Computed values

Q: What does RPBE//rev-vdW-DF2 give for the reaction CHC(O)CHC* → CCHCO* + CH* on Mo(110) (remark: not checked against measurements)?
A: The reaction energy (each species adsorbed separately) is -0.67 eV.

Q: What does r²SCAN+rVV10 give for Si(nPr)Cl3 adsorbed on amorphous SiO2 with 4.1 Si-CH3 per nm² (coverage 0.69 per nm², intact) (remark: one small patch, and a learned potential made the glass)?
A: The deformation energy of the surface is 0.03 eV, the deformation energy of the adsorbate is 0.03 eV, the interaction energy of the deformed adsorbate and surface is -0.63 eV and the nonlocal dispersion term of the adsorption energy is -0.51 eV.

Task: estimate the r2SCAN result for the C_i–N_i pair in diamond cubic Si (charge -1, Cs symmetry, local vibrational mode: the 2nd highest of 6).
Answer: share of the mode's kinetic energy (on the defect's N) 0.74, share of the mode's kinetic energy (on the defect's C) 0.09, share of the mode's kinetic energy (on a Si 1.71 Å from the defect's N) 0.09, share of the mode's kinetic energy (on a Si 1.74 Å from the defect's N) 0.04, share of the mode's kinetic energy (on a Si 1.77 Å from the defect's N) 0.03 and angle of the motion from a ⟨111⟩ direction (for the defect's N) 12 degrees

Task: estimate the PBEsol result for N_O in the Ti3AlC(001)/a-HfO2/Ti3AlC(001) stack (1.6 Å from the electrode's outer plane at interface 1, at a site bonded to 1 Al + 2 Hf, 7.2×10¹³ per cm²) (remark: one site in one model; the oxide holds a little charge at the Fermi level; only its sign was checked against measurements).
Answer: shift of the electron barrier (positive if the effective work function rises) 0.08 eV

Q: What does DD-PBE0 on HSE06 geometries give for the Si_In–O_i pair in bixbyite In2O3 (charge 0, spin 1/2, on the In site with 6 O at a mean 2.19 Å, about C1 symmetry, nucleus: In with 6 O at 2.09 to 2.29 Å, 2.25 Å from the atom with the most spin) (remark: this charge is never the stable one)?
A: The quadrupole coupling eQVzz/h of ¹¹⁵In is -164 MHz and the net spin on the atom (in its Voronoi cell) is -0.006 electrons.

Task: estimate the r²SCAN ΔSCF on r²SCAN+rVV10 geometries result for an N atom (in C6H18N3Sn; bonded to 2 C and Sn; one of 2 alike) of reacted Sn(NMe2)4 (split into C6H18N3Sn (on Al and Ru) and C2H6N (on Al and Ru)) on RuAl(110) (clean surface) (coverage 1.00 per nm²) (remark: its lab check passed, but had no case like this; other products may be lower).
Answer: core-level N 1s binding energy (from the Fermi level, calibrated to one measured line) 397.62 eV

Task: estimate the transition-state theory on r²SCAN+rVV10 result for the reaction SiH(NMe2)3 → Si(NMe2)3* + H* (SiH(NMe2)3 = tris(dimethylamino)silane) at a full inhibitor layer of aniline (bound by aniline → C6H6N* + ½ H2; 1.9 per nm²) on clean Ru(0001) surface (1.57 nm² cell, gas at 10 Pa) (remark: not checked against measurements; assumes that the H is carried off; from a constrained structure, not a true saddle; with estimated vibrations).
Answer: log10 of the net rate per site in s⁻¹, ignoring competing reactions (150 °C) 4.3, log10 of the net rate per site in s⁻¹, ignoring competing reactions (250 °C) 3.5 and log10 of the net rate per site in s⁻¹, ignoring competing reactions (350 °C) 2.4

Task: estimate the r2SCAN result for a Ga dangling bond (backed by three N) with added H near the interface of SiO2 on GaN(1-100) (0.6 Å into the GaN from interface 1) (remark: one site in one model; a lower structure may be missing; the passivant doesn't stay bonded at the defect; the defect moves or rebonds away from this site; not checked against measurements).
Answer: binding energy (positive if bound) relative to interstitial H 5.7 Å into the GaN (Fermi level at the VBM of GaN) 1.14 eV and binding energy (positive if bound) relative to interstitial H 5.7 Å into the GaN (Fermi level at mid-gap of GaN) 1.14 eV

Q: What does rev-vdW-DF2 give for the CoO/Co(0001) adsorption system (remark: this method missed its lab check)?
A: The adsorption energy (negative if bound) is -4.57 eV and the formation energy (against Co(s), H2O(g) and H2(g)) is 0.96 eV.

Q: What does DD-PBE0 give for one F atom replacing one O atom in amorphous In-Ga-Zn oxide (In:Ga:Zn atomic ratio 3:2:1) (at an O site originally bonded to Ga at 1.91 Å, In at 2.17 Å, In at 2.21 Å, Zn at 2.24 Å) (remark: a learned potential made the glass; not checked against measurements; one site in one model)?
A: The transition level below conduction band (+1/-1) is -0.64 eV.

Q: What does rev-vdW-DF2 give for the SiH2N(C(CH3)(NCH3))(CH3) adsorbate on Co–Si-terminated CoSi(100)?
A: The net Bader charge on the adsorbate is -0.19 e, the work function change on adsorption (one adsorbate per 1.17 nm²) is -1.15 eV and the highest harmonic wavenumber of the adsorbate is 3048 cm-1.

Task: estimate the r²SCAN+rVV10//rev-vdW-DF2 result for AlH2(CH3)(ads) → AlH(CH3)(ads) + H(ads) on CoAl(110) with mixed Al/Co termination (remark: this method puts whole depositions too far uphill; the slab's lower magnetic state isn't used).
Answer: reaction energy (each species adsorbed separately) -0.16 eV

Task: estimate the PBEsol result for MgO in the rock-salt structure ((111) film at -2% biaxial strain, space group R-3m, pseudocubic axes a ≤ b ≤ c, single domain at 0 K and fixed strain) (remark: not checked against measurements; r2SCAN+rVV10 misses the rise in permittivity seen in real (Be,Mg)O films).
Answer: permittivity between fields of ±1 MV/cm (normal to the film) 9.23, polarization induced by 1 MV/cm (normal to the film) 0.73 μC/cm² and energy density stored at 1 MV/cm (normal to the film) 0.36 J/cm³

Q: What does B2GP-PLYP-D3(BJ)//ωB97X-D3(BJ) give for the gas-phase dissociative electron attachment e⁻ + RhCp → Rh + Cp⁻ (remark: not checked against measurements; a ground state's spin is unsure; an atom's spin-orbit lowering may be too small)?
A: The thermochemical threshold energy at 0 K is 1.40 eV.

Q: What does PBEsol give for Cl_i in 4H-SiC (in the lowest form on its migration path) (remark: not checked against measurements)?
A: The lowest principal value of the elastic dipole (positive if it expands the crystal) (charge +1, Fermi level at the valence band top) is 11.5 eV, the middle principal value of the elastic dipole (positive if it expands the crystal) (charge +1, Fermi level at the valence band top) is 16.2 eV and the highest principal value of the elastic dipole (positive if it expands the crystal) (charge +1, Fermi level at the valence band top) is 40.3 eV.

Q: What does harmonic transition-state theory on r²SCAN+rVV10//rev-vdW-DF2 give for CH4* dissociation to CH3* + H* on Ni-terminated δ-Ni2Si(100) (cell axes ordered b < a < c) (remark: the same calculation in rev-vdW-DF2 missed its lab check on barriers)?
A: The log10 of the forward rate constant in s⁻¹ (200 °C) is 4.1, the log10 of the forward rate constant in s⁻¹ (300 °C) is 5.5, the log10 of the forward rate constant in s⁻¹ (400 °C) is 6.4, the log10 of the backward rate constant in s⁻¹ (300 °C, per site at unit coverages) is 8.4 and the log10 of the reaction probability per collision from the gas (300 °C) is -5.1.

Q: What does harmonic transition-state theory on optB88-vdW//rev-vdW-DF2 give for the conversion of adsorbed Ti(NH)Br3 to adsorbed Ti(HBr)NBr2 on the N/Ti-terminated TiN(100) surface (remark: the same calculation in rev-vdW-DF2 missed its lab check on barriers; a bond is so stretched that an adsorbate may be little more than its pieces)?
A: The log10 of the backward rate constant in s⁻¹ (300 °C) is 11.0.

Q: What does HSE06 on r²SCAN geometries give for an O atom (bonded to 2 In and 1 Ga; 3.03 Å from the defect) at interstitial H (charge +1; as a hydroxyl; nearest metals Ga at 2.5 Å, In at 2.7 Å, Zn at 2.7 Å, In at 2.9 Å and Ga at 2.9 Å) in amorphous In-Ga-Zn-O (In:Ga:Zn = 1:2:1) (remark: such values missed their lab check; a learned potential made the glass)?
A: The quadrupole coupling C_Q of ¹⁷O is 3.90 MHz.

Q: What does ωB97M-V//ωB97X-D3(BJ) give for the gas-phase ion-pair dissociation e⁻ + ZnF(OH) → Zn(OH)⁺ + F⁻ + e⁻ (remark: not checked against measurements)?
A: The thermochemical threshold energy at 0 K is 10.56 eV.

Task: estimate the r²SCAN with a full core hole result for an O atom (neighbours Zn at 1.90 Å (which has 4 O), Zn at 1.90 Å (4 O), In at 2.10 Å (5 O)) in amorphous In-Ga-Zn-O (In:Ga:Zn = 1:1:4) (defect-free, quenched sample 1, 1 eV broadening, energy scale calibrated to ZnO's measured peak) (remark: not checked against measurements; a learned potential made the glass).
Answer: peak cross-section of the O K-edge absorption (1st of 4 peaks) 0.92 Mb, peak cross-section of the O K-edge absorption (2nd of 4 peaks) 0.78 Mb, peak cross-section of the O K-edge absorption (3rd of 4 peaks) 0.65 Mb and peak cross-section of the O K-edge absorption (4th of 4 peaks) 0.46 Mb

Q: What does r²SCAN on HSE06 geometries give for Si_Al in wurtzite AlN (charge 0, spin 1/2, about Cs symmetry, nucleus: Al with 4 N at 1.87 to 1.90 Å, 3.13 Å from the atom with the most spin, mean of 2 alike) (remark: this charge is never the stable one)?
A: The quadrupole coupling eQVzz/h of ²⁷Al is -2.32 MHz and the net spin on the atom (in its Voronoi cell) is 0.013 electrons.

Task: estimate the r²SCAN with HSE06 band edges result for Pd_Zr in orthorhombic ZrO2 [Pca21].
Answer: lowest stable charge -4 e

Task: estimate the r2SCAN result for an O atom (bonded to 1 In, 1 Ga and 1 Zn; 3.56 Å from the defect) at an O vacancy (charge 0; the missing O was bonded to 2 In, 1 Ga and 1 Zn; nearest metals Ga at 1.5 Å, Zn at 2.2 Å, In at 2.3 Å, In at 2.8 Å and Ga at 3.3 Å) in melt-quenched amorphous InGaZnO4 (quench rate 270 K/ps) (remark: not checked against measurements; a learned potential made the glass; with the core hole its sign may differ).
Answer: initial-state O 1s binding-energy shift (relative to its element's mean in the defect-free film) 0.09 eV and initial-state O 1s binding-energy shift (relative to the same atom without the defect) 0.08 eV

Q: What does LC-ωPBE-D3(BJ)/SMD//B3LYP-D4 with no outer waters give for the aqueous conversion of [Zr(C3H3O4)(OH)(H2O)5]²⁺ (dodecahedral, singlet, ligand bound by 2 carboxyl O, protonated at carboxyl O) to [Zr(C3H3O4)(OH)(H2O)5]²⁺ (capped octahedral, singlet, ligand bound by 1 carboxyl O, protonated at carboxyl O) (ligand, in any protonation state: malonate) (remark: not checked against measurements)?
A: The standard Gibbs energy change at 25 °C is 4.4 kJ/mol.

Task: estimate the ωB97M-V//r²SCAN+rVV10 with a CCSD(T) cluster correction result for the reaction Si2H6(g) + H* → SiH3* + SiH4(g) (exchange with a surface group; the two bonds swap partners) at a surface Ge atom next to Ge on H-covered Si(001)-2×1 (2.36 nm² cell) (remark: not checked against measurements).
Answer: adsorption energy before reaction (negative if bound) -0.47 eV, reaction energy (from the separated reactants to the separated products) -0.49 eV, reaction energy (from the separated reactants to the adsorbed products, before desorption) -0.76 eV and desorption energy of the gaseous product 0.28 eV

Q: What does PBE0-D3(BJ)/SMD//B3LYP-D4 with no outer waters give for the aqueous conversion of [Co(C3H4N2)(H2O)5]²⁺ (octahedral, quartet, ligand bound by 1 ring N, protonated at ring N) to [Co(C3H4N2)(H2O)4]²⁺ (trigonal bipyramidal, quartet, ligand bound by 1 ring N, protonated at ring N) (balanced by liquid water; ligand, in any protonation state: imidazole) (remark: not checked against measurements)?
A: The standard Gibbs energy change at 25 °C is 17.9 kJ/mol.

Q: What does LDA give for the polar Pca2₁ phase of Hf0.5Zr0.5O2 with 6.25 cat.% Sn ((111) film at 0% biaxial strain, one quasi-random Hf15Zr15Sn2O64 cell) (remark: not checked against measurements)?
A: The lattice constant a is 5.202 Å, the lattice constant b is 4.994 Å and the lattice constant c is 5.014 Å.

Task: estimate the r²SCAN+rVV10 result for wurtzite ZnO with Ca on 50% of the cation sites (stress-free, one quasi-random Zn24Ca24O48 cell, lowest unconstrained path found for polarization reversal in 48 formula units).
Answer: volume per cation site (at the transition state) 27.66 Å³, c/a ratio (at the transition state) 1.313 and calculated band gap (at the transition state) 2.29 eV

Task: estimate the r²SCAN on HSE06 geometries result for Fe_i in alpha-Al2O3 [R-3c] (charge +3, spin 1/2, about Ci symmetry, nucleus: O with 4 Al at 1.85 to 1.97 Å, 3.27 Å from the atom with the most spin, mean of 2 alike) (remark: in a test radical the isotropic part was over 25% off the all-electron value).
Answer: isotropic ¹⁷O hyperfine coupling a -1.39 MHz and axial ¹⁷O hyperfine coupling b (A∥ = a + 2b) -0.52 MHz

Q: What does transition-state theory on r²SCAN+rVV10 give for the reaction Ru(dmbd)(CO)3 → C9H9O3Ru* + H* (by C-H scission; Ru(dmbd)(CO)3 = tricarbonyl(2,3-dimethylbutadiene)ruthenium) on bare C54-TiSi2(001) slab (1.57 nm² cell, gas at 10 Pa) (remark: this method missed its lab check on sticking probabilities; assumes that the H is carried off; other bonds change too; the slab has a lower form)?
A: The log10 of the net rate per site in s⁻¹, ignoring competing reactions (150 °C) is -0.9, the log10 of the net rate per site in s⁻¹, ignoring competing reactions (250 °C) is 1.5, the log10 of the net rate per site in s⁻¹, ignoring competing reactions (350 °C) is 3.1 and the log10 of the net rate per site in s⁻¹, ignoring competing reactions (450 °C) is 3.9.

Task: estimate the HSE06 result for an O vacancy near the interface of SiO2 on the polar faces of 4H-SiC (3.1 Å into the amorphous SiO2 from interface 1, the Si face, (0001), of 4H-SiC against SiO2, total charge 0, reaction: Si-Si + H2O → Si-OH + H-Si) (remark: one path at one site in one model; a route with other bond changes is lower; not checked against measurements).
Answer: energy of the transition state relative to the neutral site alone and H2O in the gas 3.25 eV

Q: What does r2SCAN give for Si segregated at the Σ5 (310)[001] symmetric tilt grain boundary in fcc Ir (substituting for Ir 2.3 Å from the boundary plane, one solute atom per 0.94 nm²) (remark: this method missed its lab check)?
A: The segregation energy from a substitutional site in bulk Ir (negative if bound) is -0.24 eV.